Computed values

When Nb substituting for Si in 4H-silicon carbide (P6$_3$mc) (4H, Si(k) site, charge state -1, 2 unpaired electrons) is calculated with PBEsol (remark: rough, as its electronic state depends on the k-points; sensitive to a small gap between the defect's levels), the Nb–C bond-stretching stiffness for each of the 3 C atoms closest to Nb is 13.9 eV/Å² and the spring constant along the line from niobium to the 4th closest carbon atom is 7.0 eV/Å².